{"formula": "delta-Pd2Al3", "sg": "P-3m1", "case": "Rh substituting for Al (6-fold site), 1 in 27", "xc": "r2SCAN", "lattice constant a [Å]": 4.228, "lattice constant c [Å]": 5.153, "mean distance from the doped site to its 6 nearest neighbours [Å]": 2.673, "change in volume per atom [%]": 0.316}
{"formula": "MgInSnBi", "sg": "P4mm, #99", "xc": "HSE06", "remark": "doubtful: it includes the strain energy of another functional's geometry", "formation energy [eV/atom]": -0.03}
{"formula": "RhAg8", "sg": "I4/mmm", "xc": "N12", "density of states within about 0.2 eV of the Fermi level [states/eV per atom]": 0.388}
{"formula": "BiIn2SbTe6", "case": "neutral tellurium vacancy (VTe) (site 1 of 6) in a sheet, 20-atom cell", "xc": "HSE03", "computed widest gap near the Fermi level [eV]": 0.991, "computed gap between filled and empty levels [eV]": 0.991}